With r2SCAN+rVV10, we obtain for K3AsSe3 [#198] a dE_g/dP of 1.0 meV/GPa, a theoretical change in band gap per unit volumetric strain of -0.02 eV, a theoretical logarithmic volume derivative of the minimum direct bandgap of 0.02 eV and a bulk modulus under hydrostatic loading of 16.8 GPa.
Calculations on Rb2Te2 [#189] with r2SCAN+rVV10 yield a dE_g/dP of -103 meV/GPa, a theoretical change in band gap per unit volumetric strain of 1.45 eV, a theoretical logarithmic volume derivative of the minimum direct bandgap of 0.08 eV and a bulk modulus under hydrostatic loading of 14.1 GPa.
Calculations on SnVSbO6 [#102] with r2SCAN+U yield a dE_g/dP of 21.2 meV/GPa, a theoretical change in band gap per unit volumetric strain of -4.53 eV, a theoretical logarithmic volume derivative of the minimum direct bandgap of -4.53 eV, a relative change in magnetic moment per unit volumetric strain, (dM/M)/(dV/V) of 0.14 and a bulk modulus under hydrostatic loading of 214 GPa.
With r2SCAN+rVV10, we obtain for DyCo(CN)6·4H2O [#63] (remark: 4f levels left out) a dE_g/dP of 57.2 meV/GPa, a theoretical change in band gap per unit volumetric strain of -2.48 eV, a theoretical logarithmic volume derivative of the minimum direct bandgap of -2.87 eV and a bulk modulus under hydrostatic loading of 43.4 GPa.
Calculations on C12H24N2O6S2V [#1] with r2SCAN+rVV10 yield a dE_g/dP of -48.1 meV/GPa, a theoretical change in band gap per unit volumetric strain of 0.63 eV, a theoretical logarithmic volume derivative of the minimum direct bandgap of 0.59 eV and a bulk modulus under hydrostatic loading of 13.1 GPa.
Calculations on C8H12MnN10O2 [#9] with r2SCAN+rVV10 yield a dE_g/dP of -118 meV/GPa, a theoretical change in band gap per unit volumetric strain of 1.61 eV, a theoretical logarithmic volume derivative of the minimum direct bandgap of 1.61 eV, a relative change in magnetic moment per unit volumetric strain, (dM/M)/(dV/V) of 0.01 and a bulk modulus under hydrostatic loading of 13.6 GPa.
With r2SCAN+rVV10, we obtain for TlHgCl3 [#62] a dE_g/dP of -266 meV/GPa, a theoretical change in band gap per unit volumetric strain of 5.09 eV, a theoretical logarithmic volume derivative of the minimum direct bandgap of 5.05 eV and a bulk modulus under hydrostatic loading of 19.1 GPa.
Calculations on RuSi4P4 [#1] with r2SCAN yield a dE_g/dP of 6.0 meV/GPa, a theoretical change in band gap per unit volumetric strain of -0.78 eV, a theoretical logarithmic volume derivative of the minimum direct bandgap of -0.17 eV and a bulk modulus under hydrostatic loading of 128 GPa.
Calculations on CrV2MoO6 [R3] with r2SCAN+U yield a dE_g/dP of -7.6 meV/GPa, a theoretical change in band gap per unit volumetric strain of 1.67 eV, a theoretical logarithmic volume derivative of the minimum direct bandgap of 2.14 eV, a relative change in magnetic moment per unit volumetric strain, (dM/M)/(dV/V) of 0.36 and a bulk modulus under hydrostatic loading of 218 GPa.
Calculations on AcSeF [#194] with r2SCAN yield a dE_g/dP of -34.2 meV/GPa, a theoretical change in band gap per unit volumetric strain of 2.59 eV, a theoretical logarithmic volume derivative of the minimum direct bandgap of 2.59 eV and a bulk modulus under hydrostatic loading of 75.7 GPa.
With r2SCAN+U, we obtain for FeGaIrO6 [#163] a dE_g/dP of -10.4 meV/GPa, a theoretical change in band gap per unit volumetric strain of 1.93 eV, a theoretical logarithmic volume derivative of the minimum direct bandgap of 1.93 eV, a relative change in magnetic moment per unit volumetric strain, (dM/M)/(dV/V) of 0.29 and a bulk modulus under hydrostatic loading of 185 GPa.
With r2SCAN, we obtain for HfTiON2 [#107] a dE_g/dP of 3.3 meV/GPa, a theoretical change in band gap per unit volumetric strain of -0.57 eV, a theoretical logarithmic volume derivative of the minimum direct bandgap of -0.71 eV and a bulk modulus under hydrostatic loading of 170 GPa.
With r2SCAN+U+rVV10, we obtain for CoBr2·4H2O [#14] a dE_g/dP of -50.5 meV/GPa, a theoretical change in band gap per unit volumetric strain of 0.92 eV, a theoretical logarithmic volume derivative of the minimum direct bandgap of 0.65 eV, a relative change in magnetic moment per unit volumetric strain, (dM/M)/(dV/V) of -0.01 and a bulk modulus under hydrostatic loading of 18.3 GPa.
With r2SCAN, we obtain for Ca4CoNi2C5 [#12] a dE_g/dP of 21.7 meV/GPa, a theoretical change in band gap per unit volumetric strain of -1.77 eV, a relative change in magnetic moment per unit volumetric strain, (dM/M)/(dV/V) of 1.52 and a bulk modulus under hydrostatic loading of 81.7 GPa.
With r2SCAN, we obtain for La17Al4Ge9N33 [F-43m] a dE_g/dP of 22.0 meV/GPa, a theoretical change in band gap per unit volumetric strain of -3.03 eV, a theoretical logarithmic volume derivative of the minimum direct bandgap of -3.03 eV and a bulk modulus under hydrostatic loading of 137 GPa.
With r2SCAN+rVV10, we obtain for BaLaSe2F [P4/nmm] a dE_g/dP of -59.0 meV/GPa, a theoretical change in band gap per unit volumetric strain of 2.93 eV, a theoretical logarithmic volume derivative of the minimum direct bandgap of 2.93 eV and a bulk modulus under hydrostatic loading of 49.7 GPa.
Calculations on Ag2SnTe3 [Cmc21] with r2SCAN+rVV10 yield a dE_g/dP of 28.2 meV/GPa, a theoretical change in band gap per unit volumetric strain of -1.21 eV, a theoretical logarithmic volume derivative of the minimum direct bandgap of -1.21 eV and a bulk modulus under hydrostatic loading of 43.1 GPa.
Calculations on Ca5In2P6 [#55] with r2SCAN yield a dE_g/dP of 1.0 meV/GPa, a theoretical change in band gap per unit volumetric strain of -0.06 eV, a theoretical logarithmic volume derivative of the minimum direct bandgap of 0.06 eV and a bulk modulus under hydrostatic loading of 58.0 GPa.
Calculations on Ag3SnP7 [#11] with r2SCAN yield a dE_g/dP of -7.6 meV/GPa, a theoretical change in band gap per unit volumetric strain of 0.55 eV, a theoretical logarithmic volume derivative of the minimum direct bandgap of 0.26 eV and a bulk modulus under hydrostatic loading of 72.6 GPa.
Calculations on V2CoIrGe2 [#6] with r2SCAN yield a dE_g/dP of -1.8 meV/GPa, a theoretical change in band gap per unit volumetric strain of 0.35 eV, a theoretical logarithmic volume derivative of the minimum direct bandgap of 0.35 eV and a bulk modulus under hydrostatic loading of 197 GPa.
As measured, NaBH4 (P42/nmc) has a bulk modulus of 22.2 GPa (tetragonal). With r2SCAN, we obtain for tetragonal sodium borohydride [#137] a dE_g/dP of -25.8 meV/GPa, a theoretical change in band gap per unit volumetric strain of 0.57 eV, a theoretical logarithmic volume derivative of the minimum direct bandgap of 0.55 eV and a bulk modulus under hydrostatic loading of 22.2 GPa.
With r2SCAN, we obtain for CsPd2F5 [Imma] a dE_g/dP of -41.0 meV/GPa, a theoretical change in band gap per unit volumetric strain of 1.51 eV, a theoretical logarithmic volume derivative of the minimum direct bandgap of 1.99 eV, a relative change in magnetic moment per unit volumetric strain, (dM/M)/(dV/V) of 0.05 and a bulk modulus under hydrostatic loading of 36.7 GPa.
Calculations on SrTeS2 [#15] with r2SCAN+rVV10 yield a dE_g/dP of -27.3 meV/GPa, a theoretical change in band gap per unit volumetric strain of 0.73 eV, a theoretical logarithmic volume derivative of the minimum direct bandgap of -0.16 eV and a bulk modulus under hydrostatic loading of 26.8 GPa.
Experiment gives ZnGa2O4 (Fd-3m) a bulk modulus of 233 GPa (spinel). With r2SCAN, we obtain for zinc gallate spinel a dE_g/dP of 36.3 meV/GPa, a theoretical change in band gap per unit volumetric strain of -7.19 eV, a theoretical logarithmic volume derivative of the minimum direct bandgap of -7.35 eV and a bulk modulus under hydrostatic loading of 198 GPa.
Calculations on K3TeO3F3 [#146] with r2SCAN yield a dE_g/dP of 83.4 meV/GPa, a theoretical change in band gap per unit volumetric strain of -2.95 eV, a theoretical logarithmic volume derivative of the minimum direct bandgap of -3.06 eV and a bulk modulus under hydrostatic loading of 35.4 GPa.
With r2SCAN, we obtain for delta-lithium aluminate a dE_g/dP of 67.9 meV/GPa, a theoretical change in band gap per unit volumetric strain of -11.3 eV, a theoretical logarithmic volume derivative of the minimum direct bandgap of -11.1 eV and a bulk modulus under hydrostatic loading of 166 GPa.
With r2SCAN, we obtain for La2(CN2)NCl [#65] a dE_g/dP of 1.8 meV/GPa, a theoretical change in band gap per unit volumetric strain of -0.14 eV, a theoretical logarithmic volume derivative of the minimum direct bandgap of -0.82 eV and a bulk modulus under hydrostatic loading of 77.3 GPa.
Calculations on Hg2ZnS3 [#156] with r2SCAN yield a dE_g/dP of 25.8 meV/GPa, a theoretical change in band gap per unit volumetric strain of -1.61 eV, a theoretical logarithmic volume derivative of the minimum direct bandgap of -1.61 eV and a bulk modulus under hydrostatic loading of 62.4 GPa.
Calculations on Ba3SrRhO6 [#167] with r2SCAN yield a dE_g/dP of -11.2 meV/GPa, a theoretical change in band gap per unit volumetric strain of 1.08 eV, a theoretical logarithmic volume derivative of the minimum direct bandgap of 1.08 eV, a relative change in magnetic moment per unit volumetric strain, (dM/M)/(dV/V) of 0.16 and a bulk modulus under hydrostatic loading of 95.9 GPa.
With r2SCAN, we obtain for Ca3GeS4 [Pmm2] a dE_g/dP of -42.0 meV/GPa, a theoretical change in band gap per unit volumetric strain of 2.44 eV, a theoretical logarithmic volume derivative of the minimum direct bandgap of 2.40 eV and a bulk modulus under hydrostatic loading of 58.1 GPa.
Calculations on Sr6Cu(CN2)2N3 [#14] with r2SCAN yield a dE_g/dP of -6.9 meV/GPa, a theoretical change in band gap per unit volumetric strain of 0.43 eV, a theoretical logarithmic volume derivative of the minimum direct bandgap of 0.43 eV and a bulk modulus under hydrostatic loading of 62.7 GPa.
Calculations on sodium tripolyphosphate (Na5P3O10) [#15] with r2SCAN yield a dE_g/dP of 87.7 meV/GPa, a theoretical change in band gap per unit volumetric strain of -4.29 eV, a theoretical logarithmic volume derivative of the minimum direct bandgap of -4.35 eV and a bulk modulus under hydrostatic loading of 48.9 GPa.